First-principles data

crystal & symmetry & theory & remark & computed widest DOS gap near the Fermi level E$_F$ [eV] & computed E$_{LUMO}$ − E$_{HOMO}$ [eV] \\
\hline
Bi$_2$InSe$_4$Cl & C2/m & HSE06 & doubtful: the k-points may have missed a band edge, or a crossing of bands & 1.810 & 1.810 \\